Calculated properties

Within LAK on r2SCAN geometries, an In atom (bonded to 5 O and 1 H; to 5 O without the defect; 2.30 Å from the defect) at interstitial H (charge -1; as H on metal; nearest metals In at 1.8 Å, In at 2.3 Å, Ga at 3.2 Å, Zn at 3.5 Å and Ga at 3.5 Å) in low-density a-InGaZnO₄ (ρ = 5.53 g/cm³) (remark: such values missed their lab check, which had only other elements; a learned potential made the glass; usually not the lowest form at this charge) is found to have a ¹¹⁵In C_Q of 254 MHz.